{"compound": "B2NP", "space_group": "P3m1, #156", "method": "HSE", "calculated band gap [eV]": 1.07}
{"compound": "Ag2Cu2OS", "space_group": "Cmm2", "method": "RPBE", "calculated smallest direct gap [eV]": 0.664}